crystal  space group  system  theory  remark  result
SiGe  Fmmm  -  HSE06  -  calculated minimum direct band gap 0.739 eV
BaN3Cl  P21/m  (010) surface, 4.4 Å film  PBEsol  -  E_surf 0.3 J m⁻²
In₈TeS₂Se₅  Pm, #6  -  HSE06+D3  -  cell volume per atom 30 Å3/atom
HfAg₄Au₄ intermetallic  Cm, #8  -  LDA  doubtful: it includes the strain energy of another functional's geometry  energy relative to the composition-weighted average of HfAu₈ and HfAg₈ in their I4/mmm forms -45.67 meV atom⁻¹
barium thiosilicate  P2₁/m, #11  V(S) (q = 0) center (site 1 of 3), 28-atom cell  HSE06  -  calculated largest eigenvalue gap in the neighborhood of the Fermi level 2.879 eV; calculated HOMO-LUMO gap 2.879 eV
Fe₂Ir₉Ni intermetallic  P4/mmm, #123  Pd(Ni) center, 1 in 4  mBEEF  doubtful: the cells may be in different spin or electronic states, so their differences needn't come from the stated change  total spin magnetic moment of the cell 29.62 μB
MgZnSi₂P₄  I4̄, #82  As(P) center, 1 in 16  HSE06  -  substitution energy 0.2 eV
Rh₅Cu intermetallic  C2/m, #12  (110) face, 10.2 Å film  BEEF-vdW  -  work function 4.9 eV